DFT results

r2SCAN gives a neutral Co-on-Ti antisite in ScTi2Co3 (space group P4/mmm) (24-atom cell, from the pure elements) (remark: doubtful) a formation energy of 1.48 eV.
mBEEF predicts that tin at the indium position (site 2 of 2) in In$_{2}$GaAl$_{3}$As$_{6}$ (space group P3m1, No. 156) (sublattice concentration 1/8) (remark: doubtful: it includes the strain energy of another functional's geometry) has a substitutional energy of 1.25 eV.